Calculated properties

r2SCAN-D4//ωB97X-D3(BJ) predicts that the gas-phase ion-pair formation e⁻ + InH(OiPr) → InH⁻ + OiPr⁺ (rearranged) + e⁻ (remark: not checked against measurements) has a thermochemical reaction threshold ΔE(0 K) of 7.21 eV. r²SCAN gives a substitutional Cr impurity at the C site in 4H-silicon carbide (P6_3mc) (2a site, CN = 4 (Si), d_avg = 1.89 Å) a nearest-neighbour Cr–C distance, charge state +3 of 1.98 Å, a Δr(Cr) from the lattice site, q = +3 of 1.57 Å, a nearest-neighbour Cr–C distance, charge state +1 of 2.15 Å, a Δr(Cr) from the lattice site, q = +1 of 1.31 Å, a nearest-neighbour Cr–Si distance, charge state 0 of 2.12 Å and a Δr(Cr) from the lattice site, q = 0 of 1.08 Å. PBEsol on HSE06 geometries predicts that a vacancy on the Si sublattice in zircon-type ZrSiO4 (charge -1, spin 1/2, about C1 symmetry, nucleus: Zr with 8 O at 1.95 to 2.37 Å, 4.3 Å from the atom with the most spin) (remark: the state is in doubt; the isotropic part is numerically unsure by about 3 MHz; the isotropic part lacks core polarization) has a ⁹¹Zr isotropic hyperfine coupling constant of -5.03 MHz. transition-state theory on r2SCAN+rVV10 gives the reaction O-H* + Ru(acac)3 → O-Ru(acac)2* + Hacac (Ru(acac)3 = tris(acetylacetonato)ruthenium) at a full inhibitor layer of acetic acid (bound by AcOH + OH* → C2H3O2* + H2O; 3.4 per nm²) on amorphous SiO2 with 4.1 OH/nm² (1.45 nm² supercell, gas pressure 10 Pa) (remark: not checked against measurements; an unconfirmed saddle; crowded by its periodic images; one patch of a glass that a learned potential made; the slab has a lower form; with estimated vibrations) an Arrhenius activation energy referenced to the adsorbed state at 250 °C of 2.38 eV, a log10(ν / s⁻¹) of the reaction out of the adsorbed state at 250 °C of 10.5 and a log k (base 10, k in s⁻¹) for the surface reaction from the adsorbed state at 250 °C of -12.4. PBE0-D3(BJ)//ωB97X-D3(BJ) (ωB97X-V for some structures) predicts that the gas-phase reaction MoOF4 + SiF(OSiH3)3 → Mo(OSi(OSiH3)3)F5 (second reactant: a molecular model of a fluoride; surface modeled: silica) (remark: not checked against measurements) has an enthalpy of activation at 298 K (singlet pathway, from separated reactants) of 117.2 kJ/mol. HSE06 on r2SCAN geometries predicts that an O atom (bonded to 2 In, 1 Ga and 1 Zn; 2.87 Å from the defect) (the lower in coupling of 2 such) at an O vacancy holding one H (charge +1; as H on metal; the missing O was bonded to 2 In and 1 Ga; nearest metals Ga at 1.9 Å, In at 2.0 Å, In at 2.4 Å, Ga at 3.3 Å and Zn at 3.4 Å) in amorphous InGaZnO4 generated with a cooling rate of 3 K/ps (remark: such values missed their lab check; a learned potential made the glass; the sign means little, as η is near 1) has a ¹⁷O NMR quadrupolar coupling parameter C_Q of -2.69 MHz. HSE06 (relaxed in HSE06) predicts that substitutional N at the O site in a-InGaZnO with In:Ga:Zn = 2:3:1 (for E_F at the conduction band minimum and ½N2 and ½O2 reservoirs, at the oxygen site formerly bound to gallium at 1.94 and 2.06 Å and indium at 2.23 and 2.37 Å) (remark: a learned potential made the glass; not checked against measurements, and a related check on crystals missed; one site in one model) has an energy required to form the defect in charge state +1 of 5.08 eV, an energy required to form the defect in charge state 0 of 4.81 eV and an energy required to form the defect in charge state -1 of 3.45 eV. ωB97M-V//ωB97X-D3(BJ) gives the gas-phase dissociative ionization e⁻ + SnH2(vinyl) → SnH2⁺ (as loosely held pieces) + C2H3 + 2 e⁻ (remark: not checked against measurements) a thermochemical reaction threshold ΔE(0 K) of 9.78 eV. r2SCAN+rVV10 gives layered hexagonal (held flat) GaN with O on 6.25% of anion sites and compensating vacancies on 2.08% of cation sites (fully relaxed Ga47N45O3 supercell) a mean Ga charge state from Bader partitioning, positive for electron loss of 1.72 e, a mean N charge state from Bader partitioning, positive for electron loss of -1.71 e and a mean O charge state from Bader partitioning, positive for electron loss of -1.34 e. PBE0-D3(BJ)/SMD//B3LYP-D4 with no outer waters and a literature proton hydration energy gives the formation of the [Co(C3H2O4)(OH)(H2O)3]⁻ anion by H⁺ release from aqueous [Co(C3H2O4)(H2O)4] (ligand, in any protonation state: malonate) (remark: the same calculation in ωB97M-V/SMD missed its lab check; the method's mean absolute error on like measurements is 4.1 log units) an ionisation constant pKa at 25 °C of 13.9. r2SCAN+rVV10 predicts that a shorted metal/Ga0.67Sc0.33N/metal structure ((0001)-oriented wurtzite film, Ti(0001) electrodes) (8 cation planes thick, ordered alloy with zigzag chains of the rarer cation, hcp Ti strained to fit the film, single domain, at the interface that the polarization points away from) (remark: not checked against measurements; an electrode reconstructed; an interface reacted) has a number of contacts per unit area between film N and electrode Ti atoms of 56.4 per nm², a shortest contact distance between film N and electrode Ti atoms of 1.98 Å, a mean contact distance d(N_film–Ti_electrode) of 2.10 Å, a number of contacts per unit area between film Ga and electrode Ti atoms of 14.1 per nm², a shortest contact distance between film Ga and electrode Ti atoms of 2.54 Å and a mean contact distance d(Ga_film–Ti_electrode) of 2.59 Å. r²SCAN predicts that the N-P pair (N_Ge–P_Ge) in diamond-cubic germanium (at the measured lattice, charge 0, C3v symmetry, atom: the defect's P, with 3 Ge as neighbours) has a largest wavenumber from the one-atom partial Hessian (rest of the lattice frozen) of 307 cm^-1, a ν̃_E (intermediate-stiffness axis, all other atoms fixed) of 307 cm^-1 and an Einstein wavenumber along the softest principal axis (all other atoms fixed) of 237 cm^-1.